First-principles data

At the r2SCAN level, wurtzite CdS (P63mc) with Cl on 1.39% of the S sites (2.8×10²⁰ cm⁻³) (periodic array of neutral dopants, at the undoped r2SCAN+rVV10 lattice, no spin-orbit coupling) (remark: not checked against measurements) shows a dopant scattering potential for electrons (rms matrix element times cell volume, between states 0.31 Å⁻¹ apart and 0.46 eV from the band edge) of 140 eV Å³.